Simulation summary

- Zn2Ga2O5 in No. 160: mBEEF direction-averaged hole mass m_h (harmonic mean) 1.344 m0